Compound  Space group  System  Method  Remark  Relative resistivity change in a transverse magnetic field (orbital effect, averaged over three axes, B times mean free path of 100 T nm) [%]  Relative resistivity change in a transverse magnetic field (orbital effect, averaged over three axes, B times mean free path of 1000 T nm) [%]  Orbital Δρ/ρ (B ∥ I, three-axis average, Bℓ = 100 T nm) [%]  Orbital Δρ/ρ (B ∥ I, three-axis average, Bℓ = 1000 T nm) [%]
hexagonal Mg3Pt  P63cm  after r2SCAN structural relaxation  HSE06 + Boltzmann transport with a constant mean free path  not checked against measurements  10  150  4.4  45